{"compound": "Zn2MgS2Se", "space_group": "Cm, No. 8", "method": "DD-RSH-CAM", "calculated widest gap near the Fermi level [eV]": 3.918, "calculated gap between filled and empty levels [eV]": 3.918}
{"compound": "Pd3Ti", "space_group": "I4/mmm, No. 139", "system": "V_Pd^0 (site 1 of 2), 32-atom cell", "method": "DFT-r2SCAN", "mean outward shift of the defect site's first shell of neighbours [Å]": -0.046, "largest shift of a host atom [Å]": 0.073}
{"compound": "Ga6TeSe2S3", "space_group": "P3m1, No. 156", "system": "Hg_Ga (site 3 of 6), 1 in 18", "method": "DFT (LDA)", "remark": "doubtful: it includes the strain energy of another functional's geometry", "substitution energy [eV]": 1.2}
{"compound": "CuAu-type InCuS2", "system": "Na_In, 1 in 8", "method": "DFT-HSE06", "remark": "doubtful: it includes the strain energy of another functional's geometry", "substitution energy [eV]": 1.8}